Calculated properties

With r²SCAN+rVV10, we obtain for melt-quenched amorphous Hf26.2Mg8.4Sc1.8O63.6 (remark: a learned potential made the glass) a mass density ρm of 8.184 g/cm³, a modulus of elasticity of 144 GPa, an average cation coordination of 6.01, a mean bond length of 2.093 Å and a formation energy of -3.60 eV per atom.
Calculations on amorphous tungsten-molybdenum-boron (63 at.% W, 22 at.% Mo and 15 at.% B) with r²SCAN (remark: a learned potential made the glass) yield a mass density ρm of 15.54 g/cm³, a mean coordination of 12.4, a mean bond length of 2.786 Å and a formation energy of 0.249 eV per atom.
Calculations on amorphous Si oxynitride with 35% N with r²SCAN+rVV10 (remark: a learned potential made the glass) yield a mass density ρm of 2.569 g/cm³, a modulus of elasticity of 127 GPa, an average cation coordination of 3.99, a mean bond length of 1.674 Å and a formation energy of -2.18 eV per atom.
Calculations on melt-quenched amorphous Si18.8La9Zr8.3O56.2N7.7 with r²SCAN+rVV10 (remark: a learned potential made the glass) yield a mass density ρm of 4.332 g/cm³, a modulus of elasticity of 96.2 GPa, an average cation coordination of 5.30, a mean bond length of 2.084 Å and a formation energy of -3.09 eV per atom.
Calculations on amorphous Al43B31Si18Ba8 oxynitride with 34% N with r²SCAN+rVV10 (remark: a learned potential made the glass) yield a mass density ρm of 3.071 g/cm³, a modulus of elasticity of 116 GPa, an average cation coordination of 4.18, a mean bond length of 1.898 Å and a formation energy of -2.31 eV per atom.
With r²SCAN+rVV10, we obtain for melt-quenched amorphous germanium-selenium-sulfur (42 at.% Ge, 28 at.% Se and 30 at.% S) (remark: a learned potential made the glass) a mass density ρm of 3.903 g/cm³, a modulus of elasticity of 24.8 GPa, a mean coordination of 2.81, a mean bond length of 2.358 Å and a formation energy of -0.194 eV per atom.
With r²SCAN+rVV10, we obtain for melt-quenched amorphous In23.7Sn11.7Ga2.3O62.3 (remark: a learned potential made the glass) a mass density ρm of 6.767 g/cm³, a modulus of elasticity of 119 GPa, an average cation coordination of 5.69, a mean bond length of 2.118 Å and a formation energy of -1.80 eV per atom.
Calculations on amorphous cobalt-nickel-boron (75 at.% Co, 5 at.% Ni and 20 at.% B) with r²SCAN (remark: a learned potential made the glass) yield a mass density ρm of 8.376 g/cm³, a mean coordination of 12.2, a mean bond length of 2.402 Å and a formation energy of 0.0332 eV per atom.
Calculations on amorphous Ga30Si13Ge7Te50 with r²SCAN+rVV10 (remark: a learned potential made the glass) yield a mass density ρm of 5.025 g/cm³, a modulus of elasticity of 33.0 GPa, a mean coordination of 3.25, a mean bond length of 2.607 Å and a formation energy of -0.136 eV per atom.
Calculations on amorphous Hf57Al23Zr13La7 oxynitride with 12% N with r²SCAN+rVV10 (remark: a learned potential made the glass) yield a mass density ρm of 7.658 g/cm³, a modulus of elasticity of 152 GPa, an average cation coordination of 5.95, a mean bond length of 2.099 Å and a formation energy of -3.36 eV per atom.
Calculations on melt-quenched amorphous Hf24Ta8O68 with r²SCAN+rVV10 (remark: a learned potential made the glass) yield a mass density ρm of 9.245 g/cm³, a modulus of elasticity of 137 GPa, an average cation coordination of 6.38, a mean bond length of 2.081 Å and a formation energy of -3.54 eV per atom.
With r²SCAN+rVV10, we obtain for melt-quenched amorphous germanium-tellurium-selenium (32 at.% Ge, 29 at.% Te and 39 at.% Se) (remark: a learned potential made the glass) a mass density ρm of 4.715 g/cm³, a modulus of elasticity of 18.3 GPa, a mean coordination of 2.63, a mean bond length of 2.495 Å and a formation energy of -0.0906 eV per atom.
With r²SCAN+rVV10, we obtain for melt-quenched amorphous Hf24.9Si8.5Al3.7O44N18.9 (remark: a learned potential made the glass) a mass density ρm of 7.851 g/cm³, a modulus of elasticity of 155 GPa, an average cation coordination of 5.46, a mean bond length of 2.025 Å and a formation energy of -2.87 eV per atom.
With r²SCAN, we obtain for amorphous cobalt-iron-boron (42 at.% Co, 39 at.% Fe and 19 at.% B) (remark: a learned potential made the glass) a mass density ρm of 7.869 g/cm³, a mean coordination of 12.2, a mean bond length of 2.446 Å and a formation energy of 0.00977 eV per atom.
With r²SCAN+rVV10, we obtain for melt-quenched amorphous germanium-arsenic-tellurium-sulfur (28 at.% Ge, 27 at.% As, 14 at.% Te and 31 at.% S) (remark: a learned potential made the glass) a mass density ρm of 4.207 g/cm³, a modulus of elasticity of 27.7 GPa, a mean coordination of 2.82, a mean bond length of 2.422 Å and a formation energy of -0.0697 eV per atom.
With r²SCAN+rVV10, we obtain for amorphous Ge39Te54Se7 (remark: a learned potential made the glass) a mass density ρm of 5.327 g/cm³, a modulus of elasticity of 23.5 GPa, a mean coordination of 2.78, a mean bond length of 2.659 Å and a formation energy of 0.0323 eV per atom.
Calculations on amorphous Ge30Sn7Te63 with r²SCAN+rVV10 (remark: a learned potential made the glass) yield a mass density ρm of 5.546 g/cm³, a modulus of elasticity of 24.7 GPa, a mean coordination of 2.79, a mean bond length of 2.752 Å and a formation energy of 0.0200 eV per atom.
Calculations on melt-quenched amorphous germanium-tellurium-selenium (22 at.% Ge, 62 at.% Te and 16 at.% Se) with r²SCAN+rVV10 (remark: a learned potential made the glass) yield a mass density ρm of 5.231 g/cm³, a modulus of elasticity of 19.2 GPa, a mean coordination of 2.53, a mean bond length of 2.633 Å and a formation energy of 0.0173 eV per atom.
Calculations on melt-quenched amorphous Al11.1Ta2.4Te21.2O65.2 with r²SCAN+rVV10 (remark: a learned potential made the glass) yield a mass density ρm of 5.033 g/cm³, a modulus of elasticity of 58.1 GPa, an average cation coordination of 4.12, a mean bond length of 1.880 Å and a formation energy of -1.86 eV per atom.
Calculations on melt-quenched amorphous germanium-arsenic-tellurium (24 at.% Ge, 30 at.% As and 46 at.% Te) with r²SCAN+rVV10 (remark: a learned potential made the glass) yield a mass density ρm of 5.193 g/cm³, a modulus of elasticity of 22.0 GPa, a mean coordination of 2.80, a mean bond length of 2.603 Å and a formation energy of 0.0764 eV per atom.
Calculations on amorphous B60Si40 oxynitride with 15% N with r²SCAN+rVV10 (remark: a learned potential made the glass) yield a mass density ρm of 2.067 g/cm³, a modulus of elasticity of 45.1 GPa, an average cation coordination of 3.36, a mean bond length of 1.507 Å and a formation energy of -2.39 eV per atom.
With r²SCAN, we obtain for amorphous iron-nickel-phosphorus (38 at.% Fe, 38 at.% Ni and 24 at.% P) (remark: a learned potential made the glass) a mass density ρm of 7.411 g/cm³, a mean coordination of 11.8, a mean bond length of 2.507 Å and a formation energy of -0.230 eV per atom.
With r²SCAN+rVV10, we obtain for amorphous As32Se39Te29 (remark: a learned potential made the glass) a mass density ρm of 4.879 g/cm³, a modulus of elasticity of 15.4 GPa, a mean coordination of 2.37, a mean bond length of 2.537 Å and a formation energy of 0.0275 eV per atom.
Calculations on melt-quenched amorphous Si35.7Mg2.7O37N24.7 with r²SCAN+rVV10 (remark: a learned potential made the glass) yield a mass density ρm of 2.645 g/cm³, a modulus of elasticity of 130 GPa, an average cation coordination of 4.01, a mean bond length of 1.711 Å and a formation energy of -2.10 eV per atom.